DFT results

InRbF2Cl2 (space group P4/mmm, No. 123) by PET-MAD-S 1.6 (machine-learned potential) => formation enthalpy -2.36 eV atom⁻¹
CaCuF4 (space group P21/c) by HSE06 => magnetic moment 0.17 μB/atom
CuKCl2 (space group I-42d, No. 122), -1.5% biaxial strain in the (001) plane by MS1 => total energy per atom referenced to zero strain 2.033 meV per atom, mean in-plane stress (negative in compression) -0.707 GPa
MgZn4SeTe4 (space group Imm2) by PET-OMat-S (machine-learned potential) => formation enthalpy -0.58 eV atom⁻¹
LiO2Cl (space group Cmcm), at 3 GPa by evGW0@r2SCAN => calculated minimum direct energy gap 7.441 eV
Cu2SrO2 (space group I41/amd, No. 141) by PBEsol => softest optical mode frequency at q = 0 (negative if unstable) 51.52 cm⁻¹, mean electronic dielectric constant ε∞ 6.271, mean long-wavelength refractive index 2.504, extraordinary minus ordinary refractive index -0.090
Au2Te2S (space group C2/m, No. 12) by r2SCAN+SOC => mean atomic volume 28.3 Å^3/atom
GaAs (space group P42/mnm, No. 136), +3.6% biaxial strain in the (001) plane by SCAN+rVV10 => total energy per atom referenced to zero strain 25.26 meV per atom, mean in-plane stress (negative in compression) 4.462 GPa
Sc2MgO (space group R-3m, No. 166) by PBEsol => bulk elastic modulus 80 GPa
Bi3S3O2 (space group I4/mmm, No. 139), +1.6% biaxial strain in the (001) plane by r2SCAN+D3(BJ) => calculated minimum direct energy gap 0.520 eV
Cu4Ca2Te3Se (space group Cm, No. 8), at 6 GPa by SevenNet-l3i5 (machine-learned potential) (remark: without LO-TO splitting) => top zone-centre optical mode 217 cm⁻¹
IrRuLaP2 (space group I-4m2, No. 119) by PET-OMAD-S (machine-learned potential) => C44 20.09 GPa, νH 0.302, longitudinal sound velocity vl (polycrystalline) 4.095 km/s, vt (polycrystal) 2.181 km/s, Debye temperature from elastic wave velocities 281.8 K
Sc2CS (space group R3m, No. 160), -1% biaxial strain in the (0001) plane by r2SCAN => mean atomic volume 15.2 Å^3/atom
Sr6Se3TeS2 (space group C2/m, No. 12) by mBJ (remark: doubtful) => me* 0.46 m_e
Ag2Si (space group P4/nmm, No. 129) by vdW-DF3-opt1 => softest optical mode frequency at q = 0 (negative if unstable) 23.03 cm⁻¹
CdPb4STe4 (space group R3m, No. 160), +3.6% shear strain between [11-20] and [1-100] by PBEsol => softest optical mode frequency at q = 0 (negative if unstable) 31.71 cm⁻¹